Calculated properties

formula	space group	case	method	remark	result
monoclinic hafnium oxide	-	In(Hf)–La(Hf) center, charge -1, spin 1/2, about C1 symmetry, nucleus: O with 3 Hf at 2.05 to 2.13 Å, 2.74 Å from the atom with the most spin	DD-PBE0 on HSE06 geometries	this charge is never the stable one	¹⁷O isotropic hyperfine coupling constant -4.10 MHz; anisotropic ¹⁷O hyperfine coupling constant b (A∥ = a + 2b) -3.53 MHz; ¹⁷O C_Q 0.69 MHz; Voronoi spin population of the atom 0.019 electrons
α-Al2O3	R-3c	C on O's site next to Ca on Al's site, charge -1, spin 1, about C1 symmetry, nucleus: O with 4 Al at 1.85 to 1.97 Å, 2.66 Å from the atom with the most spin	r2SCAN on HSE06 geometries	in a test radical the isotropic part was over 25% off the all-electron value	¹⁷O isotropic hyperfine coupling constant -17.5 MHz; anisotropic ¹⁷O hyperfine coupling constant b (A∥ = a + 2b) -3.85 MHz
ordered Hf₀.₅Zr₀.₅O₂	Pc	Cr(Hf), polar orthorhombic phase, Hf and Zr in alternate (001) planes, charge +1, spin 1/2, about C1 symmetry, nucleus: O with 1 Cr at 1.61 Å, 1 Hf at 2.61 Å and 1 Zr at 2.70 Å, 1.61 Å from the atom with the most spin	r2SCAN on HSE06 geometries	may be spin-contaminated; in a test radical the isotropic part was over 25% off the all-electron value	¹⁷O isotropic hyperfine coupling constant 18.3 MHz; anisotropic ¹⁷O hyperfine coupling constant b (A∥ = a + 2b) -8.38 MHz